First-principles data

formula  space group  case  functional  result
Ga2SeS  Cm  -1% [100] uniaxial strain  HSE06+D3  volume 24.9 Å³/atom
Sn2S3Se  P3m1  (0001) in-plane biaxial strain of +3%, no out-of-plane cell relaxation  HSE06@PBE  computed lowest direct bandgap 1.837 eV
WPd3  P4/mmm  -  MACE-MPA-0 (machine-learned potential)  elastic modulus C44 98.79 GPa; Poisson's ratio νH in the Hill approximation 0.319; longitudinal sound velocity vl (polycrystalline) 4.826 km/s; transverse elastic wave velocity in the polycrystal 2.489 km/s; Debye temperature derived from elastic moduli 333.0 K
BaAl2SnO6  P4/mmm  at 4 GPa  PBEsol  density of states within about 0.2 eV of the Fermi energy 0.193 states/eV per atom